Within r2SCAN with HSE06 band edges, a phosphorus vacancy (V_P) in ordered Ga₀.₈₇₅Al₀.₁₂₅P [F4̄3m] (16e Wyckoff site, (x, y, z) = (0.88, 0.88, 0.88)) (remark: further charges may be stable) is found to have a (3+/1+) defect level above the top of the valence band of 0.20 eV, a (3+/1+) defect level below the bottom of the conduction band of 2.07 eV, a (1+/0) defect level above the top of the valence band of 1.23 eV, a (1+/0) defect level below the bottom of the conduction band of 1.04 eV, a (0/1−) defect level above the top of the valence band of 1.33 eV and a (0/1−) defect level below the bottom of the conduction band of 0.94 eV. A lithium-for-zinc substitution (Li_Zn) in ordered Cd₀.₅Zn₀.₅Se [Pmn2₁] was studied in r2SCAN+rVV10 with HSE06 band edges, where its (0/1−) defect level above the top of the valence band equals 0.07 eV and its (0/1−) defect level below the bottom of the conduction band equals 1.78 eV. An antimony-for-germanium substitution (Sb_Ge) in CdGeN₂ [I4̄2d] was studied in DD-RSH-CAM, where its (1+/0) defect level above the top of the valence band equals 2.23 eV and its (1+/0) defect level below the bottom of the conduction band equals 0.02 eV. Within r2SCAN, a beryllium-for-aluminum substitution (Be_Al) in corundum (Al₂O₃) is found to have a (2+/1+) defect level above the top of the valence band of -0.24 eV, a (1+/0) defect level above the top of the valence band of 0.20 eV and a (0/1−) defect level above the top of the valence band of 0.55 eV. An arsenic-for-germanium substitution (As_Ge) in pseudowollastonite-type BaGeO₃ (Wyckoff position 8f (0.12, 0.46, 0.25)) was studied in HSE06, where its (1+/1−) defect level above the top of the valence band equals 3.79 eV and its (1+/1−) defect level below the bottom of the conduction band equals 1.63 eV. Within DD-RSH-CAM, a tungsten-for-technetium substitution (W_Tc) in scheelite-type KTcO₄ (remark: further charges may be stable) is found to have a (1+/0) defect level above the top of the valence band of 3.38 eV, a (1+/0) defect level below the bottom of the conduction band of 3.73 eV, a (0/1−) defect level above the top of the valence band of 3.82 eV and a (0/1−) defect level below the bottom of the conduction band of 3.29 eV. A carbon-for-oxygen substitution (C_O) in lithium uranium oxide Li₄UO₅ [I4/m] (Wyckoff position 2b at (0, 0, 0.5)) was studied in HSE06, where its (4+/3+) defect level above the top of the valence band equals 1.54 eV, its (4+/3+) defect level below the bottom of the conduction band equals 2.49 eV, its (0/1−) defect level above the top of the valence band equals 2.90 eV, its (0/1−) defect level below the bottom of the conduction band equals 1.13 eV, its (1−/2−) defect level above the top of the valence band equals 3.11 eV and its (1−/2−) defect level below the bottom of the conduction band equals 0.92 eV. Within r2SCAN with HSE06 band edges, a calcium-on-tungsten antisite defect (Ca_W) in scheelite CaWO₄ (remark: further charges may be stable) is found to have a (4+/2+) defect level above the top of the valence band of 0.93 eV, a (4+/2+) defect level below the bottom of the conduction band of 4.75 eV, a (2+/1+) defect level above the top of the valence band of 1.05 eV, a (2+/1+) defect level below the bottom of the conduction band of 4.63 eV, a (1+/0) defect level above the top of the valence band of 1.72 eV and a (1+/0) defect level below the bottom of the conduction band of 3.97 eV. A vanadium vacancy (Vac_V) in tetragonal scheelite BiVO₄ was studied in r2SCAN with HSE06 band edges, where its (1−/5−) defect level above the top of the valence band equals 1.47 eV and its (1−/5−) defect level below the bottom of the conduction band equals 1.81 eV. A molybdenum-on-niobium antisite defect (Mo_Nb) in niobium molybdenum oxide Nb₂MoO₈ [P1] (Wyckoff position 1a (0, 0, 0)) was studied in DD-RSH-CAM (remark: further charges may be stable), where its (1+/0) defect level above the top of the valence band equals 3.14 eV and its (1+/0) defect level below the bottom of the conduction band equals 1.23 eV. Si on Ga's site next to a vacancy of Ga in InGaZnO4 [P2/m] (an ordered alloy) was studied in HSE06 (remark: the host may rearrange around Si_Ga–v_Ga(+1); Si_Ga–v_Ga can rearrange into a lower defect), where its (1+/2−) defect level above the top of the valence band equals 1.41 eV and its (1+/2−) defect level below the bottom of the conduction band equals 1.57 eV. Within HSE06, a lanthanum-for-strontium substitution (La_Sr) in strontium indium oxide Sr₂In₂O₅ [C2/m] is found to have a (1+/0) defect level above the top of the valence band of 3.01 eV and a (1+/0) defect level below the bottom of the conduction band of 0.02 eV. Interstitial hydrogen (Hᵢ) in ordered Sn₀.₂₅Ge₀.₇₅O₂ [Immm] was studied in r2SCAN with HSE06 band edges, where its (1+/0) defect level above the top of the valence band equals 3.26 eV and its (1+/0) defect level below the bottom of the conduction band equals 0.02 eV. Mo vacancy in MoTe2 [P-6m2] (site 2h at 1/3 2/3 0.32) was studied in r2SCAN+rVV10 with HSE06 band edges (remark: further charges may be stable), where its (2+/0) defect level above the top of the valence band equals 0.41 eV, its (2+/0) defect level below the bottom of the conduction band equals 0.87 eV, its (0/1−) defect level above the top of the valence band equals 0.74 eV, its (0/1−) defect level below the bottom of the conduction band equals 0.53 eV, its (1−/2−) defect level above the top of the valence band equals 0.97 eV and its (1−/2−) defect level below the bottom of the conduction band equals 0.31 eV. A selenium interstitial (Seᵢ) in chalcopyrite AgAlSe₂ [I4̄2d] was studied in HSE06, where its (1+/0) defect level above the top of the valence band equals 0.30 eV, its (1+/0) defect level below the bottom of the conduction band equals 2.00 eV, its (0/2−) defect level above the top of the valence band equals 2.17 eV and its (0/2−) defect level below the bottom of the conduction band equals 0.14 eV. Within DD-RSH-CAM, an aluminum-for-magnesium substitution (Al_Mg) in ordered Mg₀.₇₅Cd₀.₂₅Te [P4̄m2] (Wyckoff position 2f (0.5, 0.5, 0.25)) is found to have a (1+/1−) defect level above the top of the valence band of 2.88 eV and a (1+/1−) defect level below the bottom of the conduction band of 0.51 eV. Within r2SCAN with HSE06 band edges, a tantalum vacancy (V_Ta) in orthorhombic BiTaO₄ is found to have a (3−/5−) defect level above the top of the valence band of 2.37 eV and a (3−/5−) defect level below the bottom of the conduction band of 2.08 eV. A titanium-for-hafnium substitution complexed with a lutetium-for-hafnium substitution (Ti_Hf–Lu_Hf) in monoclinic HfO₂ was studied in HSE06, where its (2+/1+) defect level above the top of the valence band equals 0.16 eV, its (2+/1+) defect level below the bottom of the conduction band equals 5.53 eV, its (1+/0) defect level above the top of the valence band equals 0.31 eV, its (1+/0) defect level below the bottom of the conduction band equals 5.37 eV, its (0/1−) defect level above the top of the valence band equals 0.49 eV and its (0/1−) defect level below the bottom of the conduction band equals 5.20 eV. An oxygen vacancy (V_O) in CaMg₃(CO₃)₄ [R32] (Wyckoff position 18f (0.01, 0.21, 0.18)) was studied in r2SCAN with HSE06 band edges (remark: further charges may be stable), where its (2+/0) defect level above the top of the valence band equals 2.55 eV, its (2+/0) defect level below the bottom of the conduction band equals 4.48 eV, its (0/1−) defect level above the top of the valence band equals 5.77 eV, its (0/1−) defect level below the bottom of the conduction band equals 1.26 eV, its (1−/2−) defect level above the top of the valence band equals 6.49 eV and its (1−/2−) defect level below the bottom of the conduction band equals 0.54 eV. Within HSE06, a gallium-on-cadmium antisite defect (Ga_Cd) in CdGaSbS [R3m] is found to have a (1+/0) defect level above the top of the valence band of 0.90 eV and a (1+/0) defect level below the bottom of the conduction band of 0.01 eV. Interstitial Sn in SrCaSn [Pnma] was studied in r2SCAN with HSE06 band edges, where its (1−/2−) defect level above the top of the valence band equals 0.66 eV and its (1−/2−) defect level below the bottom of the conduction band equals 0.01 eV. A lead vacancy (V_Pb) in lead titanium oxide Pb₅Ti₅O₁₄ [P1] (Wyckoff position 1a (0.8, 0.22, 0.41)) was studied in r2SCAN with HSE06 band edges (remark: further charges may be stable; Its formation energy is below zero at every Fermi level, so either the crystal takes up this defect in bulk, or a competing phase that would limit it isn't listed), where its (2+/0) defect level above the top of the valence band equals 0.50 eV, its (2+/0) defect level below the bottom of the conduction band equals 0.88 eV, its (0/2−) defect level above the top of the valence band equals 0.71 eV and its (0/2−) defect level below the bottom of the conduction band equals 0.67 eV. Within r2SCAN+rVV10 with HSE06 band edges, a sulfur-on-molybdenum antisite defect (S_Mo) in ordered MoSe₀.₅S₁.₅ [P3m1] (Wyckoff position 1a (0, 0, 0)) (remark: further charges may be stable) is found to have a (0/1−) defect level above the top of the valence band of 0.71 eV and a (0/1−) defect level below the bottom of the conduction band of 0.46 eV. A silicon-for-aluminum substitution (Si_Al) in chalcopyrite Ga₀.₅Al₀.₅P was studied in r2SCAN with HSE06 band edges, where its (1+/0) defect level above the top of the valence band equals 2.24 eV and its (1+/0) defect level below the bottom of the conduction band equals 0.05 eV. Within HSE06, a fluorine-for-oxygen substitution (F_O) in zinc beryllium oxide Zn₂BeO₃ [Imm2] (Wyckoff position 2b at (0, 0.5, 0.3)) is found to have a (1+/0) defect level above the top of the valence band of 3.52 eV and a (1+/0) defect level below the bottom of the conduction band of 0.06 eV. Within HSE06, Sb on Se's site in AgScP2Se6 [P-31c] is found to have a (3+/2+) defect level above the top of the valence band of 0.25 eV, a (3+/2+) defect level below the bottom of the conduction band of 2.13 eV, a (2+/1+) defect level above the top of the valence band of 0.41 eV, a (2+/1+) defect level below the bottom of the conduction band of 1.97 eV, a (1+/0) defect level above the top of the valence band of 0.47 eV and a (1+/0) defect level below the bottom of the conduction band of 1.92 eV. A promethium-for-cadmium substitution (Pm_Cd) in ordered Cd₀.₅Zn₀.₅S [Pna2₁] was studied in r2SCAN with HSE06 band edges (remark: 4f levels left out), where its (1+/0) defect level above the top of the valence band equals 2.65 eV and its (1+/0) defect level below the bottom of the conduction band equals 0.03 eV. Within r2SCAN with HSE06 band edges, a chromium-for-nickel substitution (Cr_Ni) in lanthanum magnesium nickel oxide La₂MgNiO₆ [R3̄] (remark: Its formation energy is below zero at every Fermi level, so either the crystal takes up this defect in bulk, or a competing phase that would limit it isn't listed) is found to have a (2+/1+) defect level above the top of the valence band of 0.94 eV, a (2+/1+) defect level below the bottom of the conduction band of 1.74 eV, a (1+/0) defect level above the top of the valence band of 1.45 eV, a (1+/0) defect level below the bottom of the conduction band of 1.22 eV, a (0/1−) defect level above the top of the valence band of 2.27 eV and a (0/1−) defect level below the bottom of the conduction band of 0.41 eV. A silicon-for-antimony substitution (Si_Sb) in LiSbF₆ [R3̄] was studied in r2SCAN with HSE06 band edges, where its (0/1−) defect level above the top of the valence band equals 4.28 eV and its (0/1−) defect level below the bottom of the conduction band equals 3.49 eV. Within r2SCAN with HSE06 band edges, N on C's site in rhombohedral Al4C3 [R-3m] (site 6c at 0 0 0.22) (remark: further charges may be stable) is found to have a (1+/0) defect level above the top of the valence band of 2.14 eV and a (1+/0) defect level below the bottom of the conduction band of 0.02 eV. Within r2SCAN+rVV10 with HSE06 band edges, an oxygen-for-bromine substitution (O_Br) in IrTe₆Br₃ [R3̄c] (remark: further charges may be stable) is found to have a (0/1−) defect level above the top of the valence band of 0.56 eV and a (0/1−) defect level below the bottom of the conduction band of 1.11 eV. Interstitial hydrogen (Hᵢ) in orthorhombic perovskite YGaO₃ was studied in HSE06, where its (1+/1−) defect level above the top of the valence band equals 4.80 eV and its (1+/1−) defect level below the bottom of the conduction band equals 1.01 eV.